Computed values

hybrid DFT (HSE06) run on baddeleyite-type hafnium(IV) oxide, H(i)-La(Hf) associate, net spin moment: 2 μB for charge +2, 1 μB for charge +1 (remark: the same atoms are lower as another defect) finished: ΔQ (+2/+1) = 3.33 amu^½ Å, largest atomic displacement between the +2 and +1 charge states = 0.15 Å
DFT (r2SCAN) run on wurtzite GaN [P63mc], vacancy of N next to interstitial H, net spin 1 μB at charge +1 and 0 μB at charge 0 (remark: one charge is never the lowest (negative U)) finished: ΔQ (+1/0) = 3.21 amu^½ Å, largest atomic displacement between the +1 and 0 charge states = 0.44 Å
DFT (r2SCAN) run on β-Si3N4 [P63/m], Hg on Si's site, net spin 1 μB at charge -1 and 0 μB at charge -2 finished: ΔQ (-1/-2) = 0.76 amu^½ Å, largest atomic displacement between the -1 and -2 charge states = 0.07 Å
DD-r²SCAN run on alpha-quartz silicon(IV) oxide, point defect Os(Si), net spin moment: 1 μB for charge +1, 0 μB for charge 0 (remark: the spin is unsure) finished: ΔQ (+1/0) = 3.43 amu^½ Å, largest atomic displacement between the +1 and 0 charge states = 0.27 Å
HISS run on 4H-carborundum [P63mc], V(Si)-B(Si) associate, hh configuration (hexagonal Si site + hexagonal Si site), total magnetic moment 2 μB for q = -1 and 3 μB for q = -2, metastable configuration for q = -1 (remark: may be a broken-symmetry spin state; the spin is unsure; the pair isn't bound at some charges) finished: ΔQ (-1/-2) = 0.76 amu^½ Å, largest atomic displacement between the -1 and -2 charge states = 0.10 Å
DFT (r2SCAN) run on diamond cubic elemental silicon [Fd-3m], H(i)-Pt(Si) associate, net spin moment: 1 μB for charge 0, 0 μB for charge -1 (remark: the spin is unsure) finished: ΔQ (0/-1) = 2.62 amu^½ Å, largest atomic displacement between the 0 and -1 charge states = 0.23 Å